DFT results

With r²SCAN, we obtain for Ta2PdPt6 (space group C2/m) an abs(C_Q) for Pd of 122 MHz and a highest Pd NQR frequency of 35.7 MHz. Calculations on Sc₃Ni₂Ru (space group P4/mmm, no. 123) with r²SCAN yield a rigidity modulus of 55.4 GPa, a Young's modulus of 145 GPa, a Poisson's ratio σ of 0.31, a mass density of 6.18 g cm⁻³, a bulk modulus −V(∂P/∂V) of 126 GPa and a universal anisotropy index A^U of 0.05. With r2SCAN+rVV10, we obtain for Sn3Te2S2 (space group C2/m) a rigidity modulus of 17.4 GPa, a Young's modulus of 45.0 GPa, a Poisson's ratio σ of 0.29, a mass density of 5.58 g cm⁻³, a bulk modulus −V(∂P/∂V) of 33.8 GPa and a universal anisotropy index A^U of 1.8. Calculations on Ti₃Ni₄Al₂ (space group P3̄m1, no. 164) with r²SCAN yield an elastic stiffness C11 of 283 GPa, an elastic stiffness C12 of 115 GPa, an elastic stiffness C13 of 96.0 GPa, an elastic stiffness C33 of 305 GPa, an elastic stiffness C44 of 38.1 GPa and an elastic stiffness C14 of -28.8 GPa.